{"compound": "glassy InGaZnO4", "system": "Ga atom (bonded to 6 O; 2.75 Å from the defect) at interstitial H (charge -1; as H on metal; nearest metals In at 1.8 Å, In at 1.8 Å, Ga at 2.7 Å, Ga at 3.1 Å and In at 3.2 Å)", "method": "HSE06 on r²SCAN geometries", "remark": "such values missed their lab check; a learned potential made the glass; usually not the lowest form at this charge", "gallium-71 quadrupolar coupling C_Q [MHz]": 13.0}